Calculated properties

HCOO adsorbed on Ir(111) precovered with 3.1 acac per nm², 1.61 nm² cell, acac: acetylacetonate by rev-vdW-DF2 (remark: the layer has a lower arrangement that the search missed; the search may have missed a lower arrangement of the layer) => Bader charge on the adsorbate (net) -0.56 e, adsorption-induced work function change -0.09 eV, highest harmonic vibrational frequency of the adsorbate 2911 1/cm
Ru(CO)$_4$/RuAl(110) with mixed Al/Ru termination by rev-vdW-DF2 (remark: a bond is so stretched that an adsorbate may be little more than its pieces; a ligand is bound by another atom than usual) => adsorption zero-point energy difference, adsorbed minus free state -0.04 eV, Bader charge on the adsorbate (net) -2.47 e, ΔWF on adsorption, 1.01 nm² per adsorbate 0.61 eV, highest harmonic vibrational frequency of the adsorbate 1734 1/cm
amorphous In-Zn mixed oxide with a molar In-to-Zn ratio of 1:2, Zn atom (neighbours O at 1.91, 1.95, 1.96 and 2.07 Å; nearest metal Zn at 2.78 Å), melt-quench model no. 4, without defects by r2SCAN (remark: not checked against measurements; a learned potential made the glass) => initial-state Zn 1s core-level shift (CLS) from the mean Zn binding energy in the defect-free film -0.04 eV
amorphous In-Zn mixed oxide with a molar In-to-Zn ratio of 5:1, O atom (bonded to 2 In and 1 Zn; 2.27 Å from the defect) at interstitial H (charge -1; as a hydroxyl; nearest metals Zn at 2.6 Å, In at 2.6 Å, In at 2.7 Å, In at 2.8 Å and In at 2.8 Å) by HSE06 on r2SCAN geometries (remark: such values missed their lab check; a learned potential made the glass; it may ionize in a larger cell; metals trap two of the electrons, and in HSE06 such forms are almost never as stable as charge +1; includes a lasting rearrangement of the glass) => oxygen-17 quadrupolar coupling C_Q 2.63 MHz
CH$_3$OH* → CH$_2$OH* + H* on Mo(321) already carrying 1.2 × 10¹⁴ C$_6$H$_6$/cm², lateral cell area: 1.67 nm² by optB88-vdW//rev-vdW-DF2 (remark: not checked against measurements) => surface reaction energy ΔE, each adsorbate in its own cell -0.56 eV
gas-phase oxidative addition Ru(cod)(CO)$_2$ + SiH$_2$Cl$_2$ → RuH(SiHCl$_2$)(cod)(CO)$_2$, cod: 1,5-cyclooctadiene by r2SCAN-D4//ωB97X-D3(BJ) (remark: the same calculation in ωB97M-V missed its lab check on transition metals' reaction enthalpies) => reaction enthalpy ΔH$_r$ (298 K) -141.3 kJ mol⁻¹
4H-SiC:Mg (P63mc, [Mg] = 1.3×10²¹ cm⁻³, 2.78% of C sites), periodic array of neutral dopants, site beside 4 Si (quasi-cubic), at the undoped r2SCAN lattice, site symmetry 1, no spin-orbit coupling by HSE06 on r2SCAN geometries (remark: not checked against measurements; another form is close in energy, and other methods may prefer it) => change in energy on doping of the lowest level arising from the conduction band edge splitting -1.278 eV, spectral weight of the lowest sublevel of the split CBM 13 %, conduction band edge shift ΔE$_c$ on doping (second-lowest split level) -0.078 eV, spectral weight of the second-lowest CBM-derived level 15 %, doping-induced shift of the third-lowest CBM sublevel 0.020 eV, spectral weight of level 3 (third-lowest in energy) of the split conduction band edge 41 %
beta-silicon carbide, missing silicon atom next to carbon-site nitrogen, most stable geometry for each charge state by HSE06 (remark: the spin is unsure; not checked against measurements) => ΔE$_f$ (q = 0) at a hydrostatic volume change ΔV/V$_0$ = -1.5% 11 meV, ΔE$_f$ (q = 0) at a hydrostatic volume change ΔV/V$_0$ = +1.5% -24 meV, formation energy shift for q = 0 under -2% in-plane biaxial strain on (001), energetically preferred orientation -57 meV, formation energy shift for q = 0 under +2% in-plane biaxial strain on (001), energetically preferred orientation -110 meV, E$_{form}$(ε = -1%) − E$_{form}$(ε = 0), uniaxial σ ∥ [110], q = 0, lowest-energy orientation -38 meV, E$_{form}$(ε = +1%) − E$_{form}$(ε = 0), uniaxial σ ∥ [110], q = 0, lowest-energy orientation -44 meV
reaction 6 W(s) + (CH3)3CNH2(g) → W2N(s) + 4 WC(s) + 11/2 H2(g) by rev-vdW-DF2 (remark: not checked against measurements) => reaction energy (electronic) -0.35 eV, ΔG$_{rxn}$ (200 °C, each gas at 1 bar) -3.87 eV, ΔG$_{rxn}$ (300 °C, each gas at 1 bar) -4.34 eV, ΔG$_{rxn}$ (400 °C, each gas at 1 bar) -4.81 eV
baddeleyite (zirconium dioxide), zirconium-site silver, charge +1, atom: O with 3 Zr at 2.07 to 2.14 Å, 2.8 Å from the defect by r2SCAN (remark: metastable, as the same atoms form a lower defect; the ground state's spin is unsure) => net Bader charge on O in the ground state -1.29 e, shift in the QTAIM atomic charge of O from its value in the defect-free crystal 0.07 e
amorphous Ga-Zn mixed oxide with a molar Ga-to-Zn ratio of 2:1, Ga atom (bonded to 4 O; 3.62 Å from the defect) at an O vacancy (charge +2; the missing O was bonded to 3 Ga; nearest metals Ga at 1.9 Å, Ga at 1.9 Å, Ga at 2.1 Å, Ga at 3.2 Å and Zn at 3.5 Å) by r2SCAN (remark: such values missed their lab check; a learned potential made the glass; includes a lasting rearrangement of the glass) => C_Q(⁷¹Ga) 36.1 MHz, EFG asymmetry parameter η 0.54
gaseous RuO(CH3O)F3 by ωB97M-V//ωB97X-D3(BJ) => triplet energy relative to the singlet state 36.0 kJ mol⁻¹
HfSiO4 (space group I41/amd), F on O's site next to P on Si's site, charge +1, spin 1/2, about Cs symmetry, nucleus: Si with 4 O at 1.62 to 1.65 Å, 2.71 Å from the atom with the most spin by r2SCAN on HSE06 geometries (remark: this charge is never the stable one; the isotropic part lacks core polarization) => Fermi-contact hyperfine coupling a for silicon-29 18.0 MHz, ²⁹Si anisotropic HFCC A$_{aniso}$ (A∥ = A$_{iso}$ + 2A_aniso) -0.92 MHz
a-SiCN:H with 21 at.% H (modeled as Si$_{46}$N$_{32}$C$_{26}$H$_{28}$), reaction Si-N + HCl → Si-Cl + H-N of one molecule with one Si-N bond, at one 1.71 Å bond picked for a low transition state and as typical, with the attacked Si bonded to 1 H and 3 N, and the leaving N to 1 H and 2 Si at angles of 92° and 131° to the bond, with the molecule beside it, before it reacts by r2SCAN+rVV10 (remark: the glass is a bond-switching model) => Si–N distance for the scissile bond (attacked to departing atom) 1.71 angstrom, distance of the molecule's chlorine atom from the attacked silicon atom 3.85 angstrom, distance of the transferred hydrogen atom from the molecule's chlorine atom 1.36 angstrom, interatomic distance between the departing N and the migrating H 4.42 angstrom
splitting of surface-bound Ta(CH$_3$)Cl$_2$ into surface-bound TaCl$_2$ and CH$_3$ on the nitrogen-terminated (10$\bar{1}$1) face of the epsilon phase of TaN by RPBE//rev-vdW-DF2 (remark: this method puts whole depositions too far uphill) => surface reaction energy ΔE, each adsorbate in its own cell -0.29 eV
rutile stannic oxide (space group P4$_2$/mnm), tin-site copper, charge 0, spin 3/2, about C2v symmetry, nucleus: O with 1 Cu at 1.92 Å and 2 Sn at 2.05 Å, 1.92 Å from the atom with the most spin by r2SCAN on HSE06 geometries (remark: the ground state is unsure; in a test radical the isotropic part was over 25% off the all-electron value) => isotropic part of the ¹⁷O hyperfine tensor -27.4 MHz, A$_{dip}$(¹⁷O) (A∥ = A$_{iso}$ + 2A_dip) -8.22 MHz
rutile (titania), missing oxygen atom next to titanium-site gallium, charge 0, spin 1/2, about C1 symmetry, nucleus: O with 3 Ti at 1.84 to 2.02 Å, 2.02 Å from the atom with the most spin by PBEsol on HSE06 geometries (remark: the defect's images may have set the spin's place) => isotropic part of the ¹⁷O hyperfine tensor 4.27 MHz, A$_{dip}$(¹⁷O) (A∥ = A$_{iso}$ + 2A_dip) -1.98 MHz, nuclear quadrupole coupling constant of ¹⁷O -1.19 MHz, Voronoi spin population of the atom 0.013 electrons
3-layer stack of H-MoTe2 in AbA CaC AcA stacking, stacking sequence read from the bottom up, capital letters denote anions by rev-vdW-DF2 (remark: not checked against measurements; sensitive to the choice of valence shells) => interlayer binding energy per unit area per interface 23.36 meV/Å²
interstitial-type O defect near the boundary of non-crystalline La$_2$O$_3$ on non-crystalline SiO$_2$, in a-La$_2$O$_3$ 3.2 Å from interface 1, nearest neighbours 4 La + 1 O when q = +2, 4 La when q = -2, E$_F$ set at the a-La$_2$O$_3$ valence-band edge, reference O$_2$ molecules by r2SCAN (remark: one site in one model; includes a wider rearrangement of the stack; the defect moves or rebonds away from this site; not converged with the cell's size; not checked against measurements) => E$_{form}$(q = +2) -1.96 eV, E$_{form}$(q = +1) -0.74 eV, E$_{form}$(q = 0) -0.25 eV
amorphous multicomponent oxide with In, Ga and Zn cations in a mole ratio of 4:1:1, In atom (neighbours O at 2.06, 2.10, 2.14, 2.19 and 2.45 Å; nearest metal In at 3.09 Å; 2.26 Å from the defect) at an O vacancy (charge +2; the missing O was bonded to 3 In; nearest metals In at 2.3 Å, In at 2.5 Å, In at 2.8 Å, In at 3.0 Å and In at 3.1 Å) by HSE06 ΔSCF on r2SCAN geometries (remark: not checked against measurements; a learned potential made the glass; without the cell's charged background, about 0.2 eV higher per unit of positive charge) => In 3d binding energy relative to the average for indium in the defect-free film 0.75 eV
reaction CoCp2* → Co(cyclo[CCHCHCHCH])(Cp)* + H* on Co/Si-terminated CoSi(100) precovered with 10.2 H per nm², lateral cell area: 1.56 nm² by harmonic transition-state theory on RPBE//rev-vdW-DF2 (remark: any barrier to entering the layer is left out; may be too fast, as any rise to the separated fragments isn't counted) => log10(s$_r$) at 300 °C, with s$_r$ the reactive sticking coefficient without blocking by the layer -11.7
gas-phase oxidative addition Ir(hfac)(CO)$_2$ + HCl → IrH(hfac)Cl(CO)$_2$, hfac: hexafluoroacetylacetonate by ωB97M-V//ωB97X-D3(BJ) (remark: this method missed its lab check on transition metals' reaction enthalpies) => reaction enthalpy ΔH$_r$ (298 K) -45.7 kJ mol⁻¹, reaction free energy ΔG at 100 °C and 1 bar 7.8 kJ mol⁻¹, reaction free energy ΔG at 200 °C and 1 bar 22.5 kJ mol⁻¹, reaction free energy ΔG at 300 °C and 1 bar 37.2 kJ mol⁻¹, reaction free energy ΔG at 400 °C and 1 bar 51.8 kJ mol⁻¹
zinc-blende GaP (space group F-43m), Au on Ga's site, charge +1, spin 3/2, about Td symmetry, nucleus: P with 4 Ga at 2.36 to 2.37 Å, 5.95 Å from the atom with the most spin, mean of 12 alike by r2SCAN on HSE06 geometries (remark: the ground state is unsure) => Voronoi spin population of the atom 0.041 electrons
amorphous In-Ga mixed oxide with a molar In-to-Ga ratio of 1:1, O atom (bonded to 3 Ga; 3.01 Å from the defect) at an O vacancy holding one H (charge +1; as H on metal; the missing O was bonded to 3 In and 1 Ga; nearest metals Ga at 1.9 Å, In at 2.3 Å, In at 2.6 Å, In at 2.7 Å and Ga at 3.6 Å) by r2SCAN (remark: not checked against measurements; a learned potential made the glass; without the cell's charged background, about 0.2 eV higher per unit of positive charge; with the core hole its sign may differ) => initial-state O 1s core-level shift (CLS) from the mean O binding energy in the defect-free film 1.11 eV, ΔE$_B$(O 1s, initial state) with respect to the same site in the defect-free cell 0.03 eV
hydroxylated (101) face of α-cristobalite SiO$_2$ with 4.9 OH nm⁻² present as single silanols, band of the symmetric N-C stretch of CH3 bonded to N (the higher in wavenumber of 2 such; 2 modes per cell) at the reacting site after the step Al-O-H* + Hf(NMe2)4 → Al-O-Hf(NMe2)3* + HNMe2 (earlier: AlMe3 monomer binds at O-H and loses Me as CH4, then H2O replaces the grafted group's Me with OH, releasing CH4 (twice)), A$_{cell}$ = 1.6 nm² by r2SCAN+rVV10 (remark: such values missed their lab check in r2SCAN+rVV10; the product may have lower forms) => harmonic frequency ω of the band's lowest-frequency mode 969 1/cm, upper end of the band's harmonic frequency range 994 1/cm
XeF2 adsorbed on hydroxylated bixbyite In2O3(111), with 3.4 bridging OH per nm², coverage 0.56 per nm², reacted: split into Xe (unbound) and 2 × F (on In), 2 Xe-F bonds opened by RPBE-D3//r2SCAN+rVV10 (remark: not checked against measurements; other products may be lower) => reaction energy for chemisorption from the gas, with reaction at the surface (negative = exothermic) -1.27 eV
a 3-atom Co cluster on Si(100)-(2×1), with one OH and one H on each dimer, and every OH on the same side of the row, lowest form found, including any reaction with the surface by rev-vdW-DF2 (remark: the same calculation in r2SCAN+rVV10 missed its lab check; may include a change of the surface itself; an atom lies within the surface; the lowest form lies wholly beneath the top layer; it reacts with the surface, and a lower structure may well be missing) => E$_f$/atom, referenced to the bulk metal 1.10 eV, average binding energy per atom of the supported cluster, free-atom reference (positive = bound) 4.07 eV
insertion channel of the gas-phase SiF$_2$ + CuI reaction leading to Cu(SiF$_2$I) by ωB97X-D3(BJ) (remark: a species has a lower, rearranged form) => internuclear distance R(Cu-I) of the ruptured bond in the reaction product 3.87 angstrom, residual Cu···I Mayer bond order in the product after cleavage of that bond 0.06, newly formed Cu–Si bond distance in the product 2.24 angstrom, Mayer bond order of the new Cu-Si bond in the product 1.04, newly formed Si–I bond distance in the product 2.44 angstrom, Mayer bond order of the new Si-I bond in the product 1.12
bare Cu2O(111), reaction TiCl4 → TiCl3* + Cl* (dissociative adsorption), lateral cell size 1.24 nm² by r2SCAN+rVV10 (remark: other bonds change too) => ΔE$_{ZPE}$ for the forward barrier from the adsorbed state -0.02 eV, ZPE correction to the TS energy (relative to separated reactants) -0.01 eV, ΔZPE_rxn (separated reactants → product) -0.01 eV
cubic Y2O3 (space group Ia-3), Ge on Y's site next to N on O's site, charge -1, spin 1/2, on the Y site with 6 O at a mean 2.28 Å, about C1 symmetry, nucleus: O with 3 Y at 2.15 to 2.21 Å, 2.84 Å from the atom with the most spin by HSE06 (remark: this charge is never the stable one) => isotropic part of the ¹⁷O hyperfine tensor -10.6 MHz, A$_{dip}$(¹⁷O) (A∥ = A$_{iso}$ + 2A_dip) -2.28 MHz, nuclear quadrupole coupling constant of ¹⁷O 0.82 MHz, EFG asymmetry parameter η 0.80, Voronoi spin population of the atom 0.019 electrons, PAW-sphere s spin population of the atom 0.001 electrons
GaAl3P4 (space group P-43m), Mn on Ga's site, an ordered alloy by HSE06 (remark: less sure for a partly filled d or f shell; this method missed its lab check) => donor level (+/0) above E$_v$ 0.15 eV, donor level (+/0) below E$_c$ 2.16 eV, acceptor level (0/-) above E$_v$ 0.46 eV, acceptor level (0/-) below E$_c$ 1.84 eV
hexagonal lanthana (space group P$\bar{3}$m1), lanthanum-site germanium, spin magnetic moments of 0 and 1 μB in charge states +1 and 0, respectively by r2SCAN (remark: one charge is never the lowest (negative U)) => offset ΔQ of the potential energy curve minima for charge states +1 and 0 3.83 amu^½ Å, maximum displacement of any atom between the q = +1 and q = 0 geometries 0.24 angstrom